Calculated properties

| crystal | space group | system | functional | result |
|---|---|---|---|---|
| orthorhombic magnesium silicon nitride | No. 33 | +1.6% uniaxial strain along [001] | DFT-r2SCAN | electron effective mass m* 0.36 m₀ |
| monoclinic FeRuP<sub>2</sub> | No. 11 | -0.5% biaxial strain in the (001) plane | DFT-PBEsol | magnetic moment 0.06 Bohr magnetons per atom |
| orthorhombic ordered Sn<sub>0.25</sub>Ge<sub>0.125</sub>Si<sub>0.625</sub> | No. 38 | - | rSCAN | directional harmonic mean hole mass ⟨1/m<sub>h</sub>*⟩⁻¹ 0.144 m₀ |
| orthorhombic BiEu<sub>2</sub>Sb<sub>2</sub> | No. 71 | at 1 GPa | DFT-PBEsol | lattice parameter a 4.384 Å; b-axis lattice constant 7.627 Å; lattice constant c 8.705 Å; ρ<sub>calc</sub> 8.630 g/cm3; ⟨d<sub>NN</sub>⟩ 3.163 Å; shortest Eu–neighbor distance in the first coordination shell 3.272 Å |